With DFT-r2SCAN, we obtain for Sc4Ni5Al in P4/mmm an imaginary part of the interband dielectric function at 0.5 eV of 55, an imaginary part of the interband dielectric function at 0.75 eV of 24, an imaginary part of the interband dielectric function at 1 eV of 14, an imaginary part of the interband dielectric function at 1.25 eV of 11, an imaginary part of the interband dielectric function at 1.5 eV of 9.1 and an imaginary part of the interband dielectric function at 2 eV of 8.9.
With DFT-r2SCAN, we obtain for orthorhombic Mg6Pd in Cmcm, No. 63 an imaginary part of the interband dielectric function at 0.5 eV of 84, an imaginary part of the interband dielectric function at 0.75 eV of 82, an imaginary part of the interband dielectric function at 1 eV of 52, an imaginary part of the interband dielectric function at 1.25 eV of 38, an imaginary part of the interband dielectric function at 1.5 eV of 26 and an imaginary part of the interband dielectric function at 2 eV of 13.
Calculations on hexagonal Sr4Au9Al13 in P-6m2, No. 187 with DFT-r2SCAN yield an imaginary part of the interband dielectric function at 0.5 eV of 134, an imaginary part of the interband dielectric function at 0.75 eV of 71, an imaginary part of the interband dielectric function at 1 eV of 40, an imaginary part of the interband dielectric function at 1.25 eV of 29, an imaginary part of the interband dielectric function at 1.5 eV of 19 and an imaginary part of the interband dielectric function at 2 eV of 12.
With DFT-r2SCAN, we obtain for orthorhombic Hf2TiRh3 in Immm, No. 71 an imaginary part of the interband dielectric function at 0.5 eV of 51, an imaginary part of the interband dielectric function at 0.75 eV of 42, an imaginary part of the interband dielectric function at 1 eV of 33, an imaginary part of the interband dielectric function at 1.25 eV of 24, an imaginary part of the interband dielectric function at 1.5 eV of 24 and an imaginary part of the interband dielectric function at 2 eV of 22.
With DFT-r2SCAN, we obtain for monoclinic Pd3CuAu in C2/c, No. 15 an imaginary part of the interband dielectric function at 0.5 eV of 67, an imaginary part of the interband dielectric function at 0.75 eV of 52, an imaginary part of the interband dielectric function at 1 eV of 52, an imaginary part of the interband dielectric function at 1.25 eV of 35, an imaginary part of the interband dielectric function at 1.5 eV of 26 and an imaginary part of the interband dielectric function at 2 eV of 17.
With DFT-r2SCAN, we obtain for Nb4AuB2S in P-6m2 an imaginary part of the interband dielectric function at 3 eV of 19 and an imaginary part of the interband dielectric function at 5 eV of 10.
With DFT-r2SCAN, we obtain for monoclinic Ca3Zn2Ge4 in C2/m, No. 12 an imaginary part of the interband dielectric function at 0.5 eV of 12, an imaginary part of the interband dielectric function at 0.75 eV of 9.8, an imaginary part of the interband dielectric function at 1 eV of 9.6, an imaginary part of the interband dielectric function at 1.25 eV of 13, an imaginary part of the interband dielectric function at 1.5 eV of 14 and an imaginary part of the interband dielectric function at 2 eV of 19.
With DFT-r2SCAN, we obtain for Cu15Zn4Si in P4/mmm an imaginary part of the interband dielectric function at 3 eV of 7.9 and an imaginary part of the interband dielectric function at 5 eV of 6.6.
Calculations on tetragonal La2Pt3AuAl4 in P-4m2, No. 115 with DFT-r2SCAN yield an imaginary part of the interband dielectric function at 3 eV of 5.9 and an imaginary part of the interband dielectric function at 5 eV of 7.8.
Calculations on hexagonal Hf3Cu4Ge2 in P-62m, No. 189 with DFT-r2SCAN yield an imaginary part of the interband dielectric function at 3 eV of 16 and an imaginary part of the interband dielectric function at 5 eV of 11.
With DFT-r2SCAN, we obtain for cubic V6WAl in Pm-3, No. 200 an imaginary part of the interband dielectric function at 0.5 eV of 132, an imaginary part of the interband dielectric function at 0.75 eV of 102, an imaginary part of the interband dielectric function at 1 eV of 73, an imaginary part of the interband dielectric function at 1.25 eV of 52, an imaginary part of the interband dielectric function at 1.5 eV of 42 and an imaginary part of the interband dielectric function at 2 eV of 27.
With DFT-r2SCAN, we obtain for Zr3Cu4Si2 in P-62m an imaginary part of the interband dielectric function at 0.5 eV of 41, an imaginary part of the interband dielectric function at 0.75 eV of 28, an imaginary part of the interband dielectric function at 1 eV of 26, an imaginary part of the interband dielectric function at 1.25 eV of 24, an imaginary part of the interband dielectric function at 1.5 eV of 24 and an imaginary part of the interband dielectric function at 2 eV of 23.
Calculations on cubic Mn2RuAl in F-43m, No. 216 with DFT-r2SCAN yield an imaginary part of the interband dielectric function at 3 eV of 16 and an imaginary part of the interband dielectric function at 5 eV of 7.1.
With DFT-r2SCAN, we obtain for Ir in P63/mmc an imaginary part of the interband dielectric function at 0.5 eV of 94, an imaginary part of the interband dielectric function at 0.75 eV of 56, an imaginary part of the interband dielectric function at 1 eV of 47, an imaginary part of the interband dielectric function at 1.25 eV of 55, an imaginary part of the interband dielectric function at 1.5 eV of 59 and an imaginary part of the interband dielectric function at 2 eV of 37.
With DFT-r2SCAN, we obtain for hexagonal La3Mg3IrPt2 in P-62m, No. 189 an imaginary part of the interband dielectric function at 0.5 eV of 82, an imaginary part of the interband dielectric function at 0.75 eV of 51, an imaginary part of the interband dielectric function at 1 eV of 46, an imaginary part of the interband dielectric function at 1.25 eV of 27, an imaginary part of the interband dielectric function at 1.5 eV of 19 and an imaginary part of the interband dielectric function at 2 eV of 13.
With DFT-r2SCAN, we obtain for Ti4N in Cmmm an imaginary part of the interband dielectric function at 0.5 eV of 39, an imaginary part of the interband dielectric function at 0.75 eV of 37, an imaginary part of the interband dielectric function at 1 eV of 31, an imaginary part of the interband dielectric function at 1.25 eV of 29, an imaginary part of the interband dielectric function at 1.5 eV of 27 and an imaginary part of the interband dielectric function at 2 eV of 21.
With DFT-r2SCAN, we obtain for tetragonal Sc3MgAg2 in P4/mmm, No. 123 an imaginary part of the interband dielectric function at 3 eV of 6.9 and an imaginary part of the interband dielectric function at 5 eV of 5.9.
Calculations on CaHfIr2 in P4/mmm with DFT-r2SCAN yield an imaginary part of the interband dielectric function at 3 eV of 7.8 and an imaginary part of the interband dielectric function at 5 eV of 12.
Calculations on orthorhombic NbAuB in Cmcm, No. 63 with DFT-r2SCAN yield an imaginary part of the interband dielectric function at 3 eV of 16 and an imaginary part of the interband dielectric function at 5 eV of 8.9.
With DFT-r2SCAN, we obtain for hexagonal YScPd4Al2 in P-6m2, No. 187 an imaginary part of the interband dielectric function at 0.5 eV of 93, an imaginary part of the interband dielectric function at 0.75 eV of 34, an imaginary part of the interband dielectric function at 1 eV of 21, an imaginary part of the interband dielectric function at 1.25 eV of 14, an imaginary part of the interband dielectric function at 1.5 eV of 10 and an imaginary part of the interband dielectric function at 2 eV of 7.8.
Calculations on orthorhombic ZrNbN2 in Pbcm, No. 57 with DFT-r2SCAN yield an imaginary part of the interband dielectric function at 3 eV of 11 and an imaginary part of the interband dielectric function at 5 eV of 7.9.
Calculations on monoclinic Cu3GeSe3S in Cm, No. 8 with DFT-r2SCAN yield an imaginary part of the interband dielectric function at 3 eV of 4.6 and an imaginary part of the interband dielectric function at 5 eV of 7.2.
Calculations on trigonal Ca3Pd9AuB2 in P-3m1, No. 164 with DFT-r2SCAN yield an imaginary part of the interband dielectric function at 0.5 eV of 29, an imaginary part of the interband dielectric function at 0.75 eV of 30, an imaginary part of the interband dielectric function at 1 eV of 24, an imaginary part of the interband dielectric function at 1.25 eV of 23, an imaginary part of the interband dielectric function at 1.5 eV of 29 and an imaginary part of the interband dielectric function at 2 eV of 22.
Calculations on tetragonal ZrMoN in P4/nmm, No. 129 with DFT-r2SCAN yield an imaginary part of the interband dielectric function at 3 eV of 19 and an imaginary part of the interband dielectric function at 5 eV of 12.
Calculations on monoclinic ZrCuZn11 in C2/m, No. 12 with DFT-r2SCAN yield an imaginary part of the interband dielectric function at 0.5 eV of 73, an imaginary part of the interband dielectric function at 0.75 eV of 53, an imaginary part of the interband dielectric function at 1 eV of 39, an imaginary part of the interband dielectric function at 1.25 eV of 28, an imaginary part of the interband dielectric function at 1.5 eV of 25 and an imaginary part of the interband dielectric function at 2 eV of 22.
With DFT-r2SCAN, we obtain for monoclinic W2N3 in Cm, No. 8 an imaginary part of the interband dielectric function at 3 eV of 12 and an imaginary part of the interband dielectric function at 5 eV of 11.
Calculations on monoclinic Sc2Pd3Zn4 in C2/m, No. 12 with DFT-r2SCAN yield an imaginary part of the interband dielectric function at 0.5 eV of 40, an imaginary part of the interband dielectric function at 0.75 eV of 40, an imaginary part of the interband dielectric function at 1 eV of 31, an imaginary part of the interband dielectric function at 1.25 eV of 32, an imaginary part of the interband dielectric function at 1.5 eV of 28 and an imaginary part of the interband dielectric function at 2 eV of 16.
With DFT-r2SCAN, we obtain for LaPtAuCd2 in I4mm an imaginary part of the interband dielectric function at 0.5 eV of 86, an imaginary part of the interband dielectric function at 0.75 eV of 52, an imaginary part of the interband dielectric function at 1 eV of 42, an imaginary part of the interband dielectric function at 1.25 eV of 20, an imaginary part of the interband dielectric function at 1.5 eV of 16 and an imaginary part of the interband dielectric function at 2 eV of 10.
Calculations on hexagonal La3IrIn5 in P-62m, No. 189 with DFT-r2SCAN yield an imaginary part of the interband dielectric function at 3 eV of 14 and an imaginary part of the interband dielectric function at 5 eV of 7.9.
With DFT-r2SCAN, we obtain for cubic Tm5Mg24 in I-43m, No. 217 an imaginary part of the interband dielectric function at 3 eV of 7.8 and an imaginary part of the interband dielectric function at 5 eV of 2.7.
With DFT-r2SCAN, we obtain for tetragonal BaAg8Zn4 in I4/mmm, No. 139 an imaginary part of the interband dielectric function at 3 eV of 3.8 and an imaginary part of the interband dielectric function at 5 eV of 4.6.
With r2SCAN+rVV10, we obtain for monoclinic Sr2AgAs2 in C2/m, No. 12 an imaginary part of the interband dielectric function at 0.5 eV of 0.24, an imaginary part of the interband dielectric function at 0.75 eV of 1.4, an imaginary part of the interband dielectric function at 1 eV of 1.7, an imaginary part of the interband dielectric function at 1.25 eV of 2.1, an imaginary part of the interband dielectric function at 1.5 eV of 5.0 and an imaginary part of the interband dielectric function at 2 eV of 9.4.